Computed values

DFT-LDA predicts that VZrI6 (P-31m, no. 162) (remark: not the ground state) has a magnetization M of 0.3 μ_B/atom. r2SCAN meta-GGA gives CdMg2CaO4 (Cmmm, no. 65) ((001) plane strained biaxially by +1.5%) an E_strain of 4.596 meV per atom and an average of the two in-plane principal stresses (tension taken as positive) of 4.131 GPa. PET-OMat-S+D3(BJ) (machine-learned potential) gives Ag2ZnSiTe4 (I-42m, no. 121) a C44 of 21.26 GPa, a Poisson's ratio from the Hill-averaged bulk and shear moduli of 0.358, a longitudinal sound velocity v_l (polycrystalline) of 3.451 km/s, an isotropic aggregate V_S of 1.625 km/s and a Debye temperature derived from elastic moduli of 176.5 K. r2SCAN meta-GGA gives NaKSe (F-43m) a calculated minimum direct energy gap of 2.575 eV. In experiments on HfSrO3 (Pnma), the static permittivity is 31 (ceramic, at 1 MHz). DFT (PBEsol) gives HfSrO3 (Cmcm, no. 63) a static relative permittivity of 25. DFT (PBEsol) gives Eu4SeTe3 (R-3m) a magnetization M of 3.5 μ_B/atom. DFT (PBEsol) gives Al2NbC2 (R-3m, no. 166) a density of electronic states g(E) within roughly 0.2 eV on either side of the Fermi level of 0.262 states/eV per atom, a shear modulus (VRH average) of 104.7 GPa, a VRH Young's modulus of 262.1 GPa, a C11 of 422.3 GPa, a C12 of 94.48 GPa and a C13 of 65.47 GPa. HSE06 hybrid DFT predicts that CdAs2 (I4_122, no. 98) ((110) plane strained biaxially by -4.5%) has a calculated minimum direct energy gap of 1.593 eV, an E_strain of 37.60 meV per atom and an average of the two in-plane principal stresses (tension taken as positive) of -5.667 GPa.